Simulation summary

YAgTe₂ (space group P4̄2₁m), (100) slab, 10.4 Å slab | r2SCAN (remark: doubtful: it includes the strain energy of another functional's geometry) | surface energy γ 0.5 J m-2
NaLiTa₂O₆ (space group R3), W dopant on a Ta site (W_Ta) (site 2 of 2), sublattice concentration 1/8 | PBEsol | cell length a 5.356 Å | unit-cell edge length c 13.68 Å | doped-site bond distance d_avg, averaged over the 6 nearest neighbours 1.939 Å | change in average atomic volume -0.043 %
beta-tin (space group I4₁/amd), (101) slab, 22.7 Å slab | LDA | DOS within ~0.2 eV of EF 0.481 states/eV per atom
ScGeBiTe₄ (space group R3m), nanosheet, layer count 1 | rev-vdW-DF2 | calculated direct band gap 0.923 eV
CdHgZn₃S₅ (space group R3m), (112̄0) slab, 3.9 Å slab | r2SCAN (remark: doubtful: it includes the strain energy of another functional's geometry) | surface energy γ 0.3 J m-2
TiHfCN (space group R3m), neutral Ti vacancy, 28-atom cell | PBEsol | DOS within ~0.4 eV of EF 0.203 states/eV per atom
Ge₃Si (space group P4̄m2) | PBE | cell length a 4.020 Å | unit-cell edge length c 5.687 Å
β-TaNO (space group P21/c), (001) surface, 7.7 Å film | PBE0@PBE | ionization energy 8.0 eV
rock-salt hafnium mononitride (space group Fm3̄m) | LDA | DOS within ~0.4 eV of EF 0.293 states/eV per atom
GeBiInTe₄ (space group R3m), nanosheet, layer count 2 | rVV10 | energy of cleavage 0.4 J m-2
LiMgAs (space group P4/nmm), (100) slab, 11.8 Å slab | PET-MAD-S 1.6 (machine-learned potential) | surface energy γ 0.8 J m-2
WGeSi (space group Amm2), In dopant on a Ge site (In_Ge) (next to 5 Ge and 5 W), sublattice concentration 1/8 | PBEsol | cell length a 3.263 Å | b-axis lattice constant 6.547 Å | unit-cell edge length c 16.17 Å | doped-site bond distance d_avg, averaged over the 10 nearest neighbours 2.758 Å | change in average atomic volume 1.862 %
RuFeCl₆ (space group R3), nanosheet, layer count 2 | PBE | maximum atom-resolved spin moment 3.815 μB
AgLiS (space group Cmcm), (100) surface, 6.8 Å film | LDA | conduction band minimum below the vacuum level 3.2 eV
AuCuSn₂ (space group P6̄m2), neutral Sn monovacancy (V_Sn) (next to 6 Au), 32 atoms per supercell, pure elements as reference | MACE-MPA-0 (machine-learned potential) | E_f 1.0 eV
PtSeTe (space group P3̄m1) | PBEsol | formation energy from the elements -0.4 eV atom⁻¹